Calculated properties

| Compound | Case | Method | Remark | Parent-crystal ΔE vs. bulk monoclinic (P21/c) [meV per cation] |
|---|---|---|---|---|
| Pca2_1 HfO2 (001) slab in vacuum (2 cation layers) | polar axis c, with 1 × (F⁻ added on the positive face and O replaced by F on the negative face) per 26 Å² cell, faces named by its polarization as cut | PBEsol on r2SCAN+rVV10 geometries | not checked against measurements | 60.0 |
| Pca2_1 ZrO2 (011) slab in vacuum (8 cation layers) | polar axis c, with 1 × (O added as a peroxide) on each face per 38 Å² cell, faces named by its polarization as cut | HSE06 on r2SCAN+rVV10 geometries | not checked against measurements | 62.7 |